Computed values

Within GGA-PBE, In3Bi (Fm-3m) (remark: doubtful) is found to have a mean carrier speed at the Fermi energy of 9.825 10⁵ m/s.
the Ag-Au-Cu-In compound AgAuCuIn (P3m1, #156) was studied in DFT-LDA (remark: doubtful), where its mean carrier speed at the Fermi energy equals 10.25 10⁵ m/s.
Within AM05, LaGe3 (lanthanum germanide) (Pm-3m, #221) (remark: doubtful) is found to have a mean carrier speed at the Fermi energy of 6.000 10⁵ m/s.
TaNbP2 (tantalum niobium phosphide) (Pmm2, #25) (strained +3.6% in shear between [001] and [010]) was studied in GGA-PBE (remark: doubtful), where its mean carrier speed at the Fermi energy equals 3.328 10⁵ m/s.
the Ni-Al compound NiAl2 (P-3m1, #164) (-2.4% uniaxial strain parallel to [0001]) was studied in GGA-PBEsol (remark: doubtful), where its mean carrier speed at the Fermi energy equals 6.004 10⁵ m/s.
Within GGA-PBE, PbHgSe2 (lead mercury selenide) (R-3m, #166) is found to have a mean carrier speed at the Fermi energy of 4.604 10⁵ m/s, an elastic stiffness coefficient c11 of 68.11 GPa, an elastic stiffness coefficient c12 of 47.52 GPa, an elastic stiffness coefficient c13 of 39.13 GPa, an elastic stiffness coefficient c33 of 70.84 GPa and an elastic stiffness coefficient c44 of 7.29 GPa.
Within WC, the Ni-Cu compound NiCu (Pm-3m, #221) (at a pressure of 12 GPa) is found to have a mean carrier speed at the Fermi energy of 2.180 10⁵ m/s and a largest local magnetic moment (spin contribution) of 0.136 μB.
CuBiO2 (copper bismuth oxide) (R-3m, #166) (using the NaBiO2 cell parameters) was studied in WC, where its mean carrier speed at the Fermi energy equals 2.348 10⁵ m/s.